We ran GGA-PBEsol on Sc2ZrN3 [Immm] (remark: without LO-TO splitting) and found that its top zone-centre optical mode is 555 cm^-1.
When ZrSi₄C₅ [I-4] is calculated with r2SCAN meta-GGA (remark: without LO-TO splitting), the top zone-centre optical mode is 810 cm^-1.
When YNiCuZn [R3m] is calculated with SevenNet-l3i5 (machine-learned potential) (remark: without LO-TO splitting), the top zone-centre optical mode is 220 cm^-1.
When Ca4HgO5 [I4/m] (on the lattice of Cd4HgO5) is calculated with MACE-MPA-0 (machine-learned potential) (remark: without LO-TO splitting), the top zone-centre optical mode is 377 cm^-1.
When Ca₂PdO₄ [Cmmm] is calculated with r2SCAN meta-GGA (remark: without LO-TO splitting), the top zone-centre optical mode is 534 cm^-1.
We ran HSE06 hybrid DFT on Ir₂CuZn [P4mm] (uniaxially strained by +1.5% along [100]) (remark: without LO-TO splitting) and found that its top zone-centre optical mode is 221 cm^-1.
We ran optB88-vdW on CdSbP [P3m1] (remark: without LO-TO splitting) and found that its top zone-centre optical mode is 219 cm^-1.
We ran GGA-PBEsol on Li₂HgSe [Fm-3m] (remark: without LO-TO splitting) and found that its top zone-centre optical mode is 252 cm^-1.
When YSc₄ [I4/mmm] is calculated with MACE-MPA-0 (machine-learned potential) (remark: without LO-TO splitting), the top zone-centre optical mode is 198 cm^-1.
We ran HSE06 hybrid DFT on CdZnTe₂ [Pmm2] ((001) plane strained biaxially by +2%) (remark: without LO-TO splitting) and found that its top zone-centre optical mode is 182 cm^-1.
When Mg₃PBr₃ [Pm] is calculated with vdW-DF2 (remark: without LO-TO splitting), the top zone-centre optical mode is 410 cm^-1.
When Mg3Zn2O5 [C2/m] is calculated with GGA-PBEsol (remark: without LO-TO splitting), the top zone-centre optical mode is 548 cm^-1.
When InAlSe₃ [C2/m] (under an applied pressure of 6 GPa) is calculated with rVV10 (remark: without LO-TO splitting), the top zone-centre optical mode is 392 cm^-1.
When Cu2GeS3 [Imm2] (-1.5% uniaxial strain along [010]) is calculated with r2SCAN meta-GGA (remark: without LO-TO splitting), the top zone-centre optical mode is 404 cm^-1.
When Nb₃Ru [Fm-3m] is calculated with CHGNet 0.3.0 (machine-learned potential) (remark: without LO-TO splitting), the top zone-centre optical mode is 139 cm^-1.
When IrRh₅Ni₃ [P31m] is calculated with PET-OMat-S (machine-learned potential) (remark: without LO-TO splitting), the top zone-centre optical mode is 253 cm^-1.